Formula	Symmetry	System	Method	Remark	Formation energy relative to the Mg_Co substitution [eV]
cobalt disilicide	Fm-3m	Mg on Si's site near Si on Co's site	r²SCAN	not checked against measurements	-0.69